DFT results

| formula | case | method | remark | turning-point distance for a collision energy of 1 eV [angstrom] | turning-point distance for a collision energy of 3 eV [angstrom] | turning-point distance for a collision energy of 10 eV [angstrom] | turning-point distance for a collision energy of 30 eV [angstrom] | turning-point distance for a collision energy of 100 eV [angstrom] |
|---|---|---|---|---|---|---|---|---|
| an isolated pair of neutral La and Hf atoms | lowest electronic state found, head-on collision, by centre-of-mass energy | scalar-relativistic PBE0 | not checked against measurements; lacks spin-orbit coupling, which matters here | 2.007 | 1.921 | 1.748 | 1.530 | 1.252 |